formula, functional, remark, electronic dielectric constant, static dielectric constant
"non-crystalline lanthanum hafnium silicon oxynitride (Hf/(La+Hf+Si) = 0.38, Si/(La+Hf+Si) = 0.16, N/(N+O) = 0.06)", r2SCAN+rVV10, a learned potential made the glass, 4.05, 19.9
"non-crystalline C-N-Si-H (23 at.% N, 17 at.% Si and 15 at.% H, balance C, density 3.127 g/cm³)", r2SCAN+rVV10, a learned potential made the glass; the glass is under strong stress; the alloy has partly unmixed, 5.84, 9.24
non-crystalline Ge0.31Sb0.07Te0.32Se0.3, r2SCAN+rVV10, a learned potential made the glass, 12.1, 21.1
non-crystalline Hf0.31Y0.29Zr0.26Al0.14O1.785, r2SCAN+rVV10, a learned potential made the glass, 4.14, 19.6
non-crystalline In0.57Zn0.29Al0.14O1.355, r2SCAN+rVV10, a learned potential made the glass, 4.23, 16.0
amorphous Si68B22Mg10 oxide, r2SCAN+rVV10, a learned potential made the glass; the cells have voids, 2.21, 4.25
amorphous Zr64Ti36 oxide, r2SCAN+rVV10, a learned potential made the glass, 5.04, 26.4
amorphous Al32B31Si25Zr12 oxide, r2SCAN+rVV10, a learned potential made the glass, 2.56, 6.20
non-crystalline Hf0.59Al0.18Zr0.18Ti0.05O1.91, r2SCAN+rVV10, a learned potential made the glass, 4.30, 19.8
non-crystalline Ta0.91Hf0.09O2.45, r2SCAN+rVV10, a learned potential made the glass, 4.34, 21.1
amorphous Hf54Al23Si23 oxynitride with 50% N, r2SCAN+rVV10, a learned potential made the glass, 4.78, 16.8
amorphous Si64La22Mg8K6 oxide, r2SCAN+rVV10, a learned potential made the glass, 2.76, 9.15
non-crystalline Al0.53Si0.29B0.18O1.645, r2SCAN+rVV10, a learned potential made the glass, 2.45, 5.66
non-crystalline Ge0.28As0.29Te0.23Se0.2, r2SCAN+rVV10, a learned potential made the glass, 12.3, 18.1
"non-crystalline yttrium silicon oxynitride (Si/(Y+Si) = 0.17, N/(N+O) = 0.43)", r2SCAN+rVV10, a learned potential made the glass, 4.78, 19.2
amorphous Al81Si19 oxide, r2SCAN+rVV10, a learned potential made the glass, 2.70, 8.06